Calculated properties

Within evGW0@r²SCAN, ordered NaCd₀.₅Zn₀.₅F₃ (space group Fm3̄m, cubic) is found to have a calculated smallest direct gap of 7.043 eV.
C₆Hf₄MoNb (space group C2/m, monoclinic) was studied in r²SCAN+SOC, where its volume equals 11.8 Å³ per atom.